Calculated properties

Experimentally, Fe (Im-3m) has a mean surface energy of 2 J/m² (rounded value). According to DFT (PBEsol), the (001) surface of bcc Fe (Im-3m) (5.7 Å film) (remark: doubtful: it includes the strain energy of another functional's geometry) has a surface energy σ of 3.3 J/m2.